Computed values

Crystal & Symmetry & Case & experiment & Method & Remark & CBM effective mass [m0] \\
\hline
ordered ZrGe0.5Si0.5O4 & No. 143 & -0.75% uniaxial strain along [11-20] & - & DFT (PBEsol) & - & 0.80 \\
MnHfO3 & R3c & - & - & DFT (PBE) & doubtful & 1.10 \\
ordered BiSbSe0.5Te2.5 & No. 6 & - & - & DFT (PBE) & - & 0.12 \\
ordered Mg0.5Zn0.5S0.5Se0.5 & No. 156 & at 3 GPa & - & PBEsol+U & - & 0.19 \\
tetragonal BaO2 & I4/mmm & +3% uniaxial strain along [110] & - & DFT (r2SCAN) & - & 0.58 \\
CsKMgSe2 & No. 115 & at 3 GPa & - & GLLB-SC & - & 0.45 \\
YSc2In2N5 & No. 166 & +1.6% biaxial strain in the (0001) plane & - & DFT (PBE) & - & 0.37 \\
BaSrCl4 & P4/mmm & - & - & TPSS & doubtful & 0.54 \\
Ba3Ti2SnO9 & No. 65 & +3.38% shear strain between [010] and [100] & - & DFT (r2SCAN) & doubtful & 1.50 \\
HAlO2 & Pa-3 & +0.8% uniaxial strain along [001] & - & DFT (r2SCAN) & - & 0.38 \\
GeZrO4 & No. 166 & - & - & DFT (r2SCAN) & doubtful: two programs disagree under PBEsol & 0.62 \\
Zr2SSe3 & - & sheet & - & RPBE & doubtful & 0.44 \\
Ga3AlP4 & Amm2 & at 3 GPa & - & rSCAN & doubtful & 0.49 \\
cubic BiGaO3 & - & - & - & DFT (PBEsol) & - & 0.19 \\
AgAu3O2 & No. 166 & -0.75% biaxial strain in the (0001) plane & - & TPSS & - & 0.81 \\
Sb2Se3 & Pnma & +1.5% uniaxial strain along [010] & unstrained Sb2Se3 (Pnma): electron mass = 2.2 m_e & PBE+D3(BJ) & doubtful & 0.16 \\